r²SCAN run on Sc segregated at the Σ5 (310)[001] symmetric tilt grain boundary in bcc Mo, Mo-site substitution, d = 1.2 Å from the GB plane, GB area per solute 0.78 nm² (remark: this method missed its lab check) finished: impurity segregation energy with respect to the substitutional position in bulk Mo (negative = attractive) = -0.10 eV
PBEsol run on otherwise H-covered Si(001)-2×1, band of the skeletal bend at B bonded to two Cl and Si (mixed with the skeletal bend at Si bonded to B and three Si; motion of the slab's own bonds; one mode per cell) at the reacting site after the step BCl3(g) → BCl2* + Cl* (at the two atoms of one dimer (bare Si and bare Si)), 2.4 nm² cell (remark: the product may have lower forms) finished: wave number (harmonic) = 412 cm⁻¹
r2SCAN+rVV10 run on vacancy-compensated Ca-doped zinc-blende Al0.75Sc0.25N (12.5% of cation sites substituted, 4.17% of N sites vacant), stress-free, Al30Sc12Ca6N46 SQS supercell, one configuration finished: mean Bader charge on Al atoms = 2.46 e, mean Bader charge on Sc atoms = 1.86 e, mean Bader charge on Ca atoms = 1.42 e, mean Bader charge on N atoms = -2.28 e
PBEsol run on Σ7 (21-30)[0001] symmetric tilt grain boundary in AlB2-type TiB2 (remark: not checked against measurements) finished: GB energy = 2.830 J/m2
ωB97M-V//ωB97X-D3(BJ) run on gas-phase reaction between SiH(CH3)3 and OH yielding Si(CH3)3 and H2O by abstraction (remark: this method missed its lab check on activation energies) finished: H(TS) − H(separated reactants) at 298 K on the doublet (S = 1/2) surface = -9.2 kJ/mol
r²SCAN run on Sc at the Σ11 (113)[1-10] symmetric tilt grain boundary in fcc Rh, most stable site, one solute atom per 0.84 nm² finished: distance between the scandium solute and its closest rhodium neighbor = 2.70 Å, q_Bader of the Sc solute = 1.60 e, Voronoi cell volume of the Sc solute = 15.0 Å³
r2SCAN-D4//ωB97X-D3(BJ) run on gas-phase dissociative ionization e⁻ + Hhfac → hfac⁺ (rearranged) + H + 2 e⁻, parent molecule: hexafluoroacetylacetone (enol), hfac: the neutral radical of the hexafluoroacetylacetonato ligand finished: thermodynamic threshold energy at 0 K = 14.17 eV
B2GP-PLYP-D3(BJ)//ωB97X-D3(BJ) run on vapor-phase TiCl(NH2)3 splitting into neutral TiCl(NH2)2 and NH2 fragments (remark: not checked against measurements) finished: BDE at 0 K = 3.66 eV